First-principles data

Compound & Symmetry & System & experiment & Theory & Remark & Result \\
\hline
InAl5P6 & C222 & neutral Al-site vacancy (VAl) (site 3 of 3), 24-atom simulation cell & - & DFT-r2SCAN & doubtful: the moment doesn't fit the electron count, so bands are partly filled on this k-mesh & theoretical widest gap near the Fermi level 1.090 eV; theoretical gap between filled and empty levels 0.000 eV \\
SnClBr & Pnma & neutral Sn-site vacancy (VSn), 24-atom simulation cell & - & DFT-HSE06 & - & theoretical widest gap near the Fermi level 2.289 eV; theoretical gap between filled and empty levels 2.289 eV \\
Mg5ZnO6 & R32 & P substituting for O (site 1 of 3), 1 in 24 & - & HSEsol & doubtful & theoretical widest gap near the Fermi level 1.462 eV \\
MgZn5S5Se & R3m & P incorporated on the S sublattice (PS) (site 4 of 5), site fraction 1/20 & - & DFT-HSE06 & - & theoretical widest gap near the Fermi level 2.150 eV; theoretical gap between filled and empty levels 0.000 eV; net spin moment of the cell 1 μB; largest spin moment on one atom 0.423 μB \\
RbPbAs & P63mc & - & - & PBEsol0 & - & theoretical widest gap near the Fermi level 1.003 eV; theoretical gap between filled and empty levels 1.003 eV \\
Hf2ZrTiO8 & C2/m & - & - & evGW0@r²SCAN & - & theoretical widest gap near the Fermi level 4.538 eV; theoretical gap between filled and empty levels 4.538 eV \\
MgZn6O7 & Cm & Ga incorporated on the Zn sublattice (GaZn) (site 3 of 6), site fraction 1/18 & - & DFT-HSE06 & - & theoretical widest gap near the Fermi level 2.473 eV; theoretical gap between filled and empty levels 0.000 eV \\
α-PbO2-type GeO2 & - & Pd incorporated on the Ge sublattice (PdGe), site fraction 1/8 & undoped GeO2 (rutile, P42/mnm): band gap = 4.68 eV & r²SCAN+rVV10 & - & theoretical widest gap near the Fermi level 2.023 eV; theoretical gap between filled and empty levels 2.023 eV \\